At the r2SCAN+rVV10 level, a w-Al0.67Sc0.33N(0001) capacitor with SrO-terminated SrMoO3(001) electrodes under short-circuit boundary conditions (8 cation planes thick, ordered alloy with zigzag chains of the rarer cation, cubic perovskite SrMoO3 strained to fit the film, abrupt single-domain model, planes counted from the interface that the polarization points away from) (remark: not checked against measurements; an electrode reconstructed) shows an out-of-plane polar cation-anion offset in cation plane 7 of 0.35 Å and an out-of-plane polar cation-anion offset in cation plane 8 of 0.27 Å.